crystal; space group; theory; result
AgAl3Au4Ca2; #115; DFT-r2SCAN; "average Bader volume of Ca 14.5 Å3; average Bader volume of Ag 20.9 Å3; average Bader volume of Au 31.6 Å3; average Bader volume of Al 10.0 Å3"
LaPt2ScSn2; #164; DFT-r2SCAN; "average Bader volume of La 23.3 Å3; average Bader volume of Sc 11.0 Å3; average Bader volume of Pt 27.3 Å3; average Bader volume of Sn 22.9 Å3"
CsI6Pu; #2; r2SCAN+U; "average Bader volume of Cs 43.0 Å3; average Bader volume of Pu 21.1 Å3; average Bader volume of I 54.0 Å3"
Sc2AgAu; Fm-3m; DFT-r2SCAN; "average Bader volume of Sc 11.5 Å3; average Bader volume of Ag 25.1 Å3; average Bader volume of Au 30.2 Å3"
GdWO4I; C2/m; DFT-r2SCAN; "average Bader volume of Gd 15.4 Å3; average Bader volume of W 11.4 Å3; average Bader volume of O 16.4 Å3; average Bader volume of I 43.0 Å3"
C4H14Cl4N2Sn; P21/c; r2SCAN+rVV10; "average Bader volume of N 10.1 Å3; average Bader volume of H 6.0 Å3; average Bader volume of Sn 12.2 Å3; average Bader volume of C 9.0 Å3; average Bader volume of Cl 31.9 Å3"
F5Na2Rh; #63; DFT-r2SCAN; "average Bader volume of Na 8.8 Å3; average Bader volume of Rh 12.3 Å3; average Bader volume of F 16.2 Å3"
FeNb2S4; #164; r2SCAN+rVV10; "average Bader volume of Fe 10.3 Å3; average Bader volume of Nb 13.2 Å3; average Bader volume of S 20.3 Å3"
Ir3Y2Zr5; #36; DFT-r2SCAN; "average Bader volume of Y 16.8 Å3; average Bader volume of Zr 17.1 Å3; average Bader volume of Ir 33.2 Å3"
Ga2Mg3Sn2; #12; DFT-r2SCAN; "average Bader volume of Mg 7.6 Å3; average Bader volume of Ga 27.7 Å3; average Bader volume of Sn 42.1 Å3"
In4Ir2Sc5; #55; DFT-r2SCAN; "average Bader volume of Sc 11.9 Å3; average Bader volume of Ir 26.7 Å3; average Bader volume of In 28.1 Å3"
Ge3La2Zn; #25; DFT-r2SCAN; "average Bader volume of La 23.8 Å3; average Bader volume of Zn 19.5 Å3; average Bader volume of Ge 24.2 Å3"
AuCu3-type Sn3U; -; DFT-r2SCAN; "average Bader volume of U 23.1 Å3; average Bader volume of Sn 26.3 Å3"
F6InMgRb; #74; DFT-r2SCAN; "average Bader volume of Rb 29.8 Å3; average Bader volume of Mg 4.4 Å3; average Bader volume of In 11.1 Å3; average Bader volume of F 16.2 Å3"
Li4S8Ti3; #166; DFT-r2SCAN; "average Bader volume of Li 3.6 Å3; average Bader volume of Ti 8.8 Å3; average Bader volume of S 29.0 Å3"
C18H12Br2F4N2; P-1; r2SCAN+rVV10; "average Bader volume of C 9.3 Å3; average Bader volume of H 6.9 Å3; average Bader volume of N 14.4 Å3; average Bader volume of Br 32.4 Å3; average Bader volume of F 15.5 Å3"